HCOOH* dissociating to HCOO* + H* on Ru(0001) at 1.9 chd/nm², 1.59 nm² cell, chd: 1,3-cyclohexadiene; rev-vdW-DF2; d(O–H) at the transition state for the bond being cleaved: 1.34 Å; ν_imag of the transition state (magnitude, slab frozen): 1048 cm⁻¹; Q_ads^TS (Bader, net): -0.42 e; ZPE difference between transition state and initial state: -0.17 eV
CH₃CH₂OH* dissociation to CH₃CH₂O* + H* on CH₂CHCHCH₂/Mo(110) with 1.8 CH₂CHCHCH₂ species/nm², A = 1.12 nm²; rev-vdW-DF2 (remark: the layer has a lower arrangement that the search missed); d(O–H) at the transition state for the bond being cleaved: 1.18 Å; ν_imag of the transition state (magnitude, slab frozen): 1094 cm⁻¹; Q_ads^TS (Bader, net): -0.38 e; ZPE difference between transition state and initial state: -0.18 eV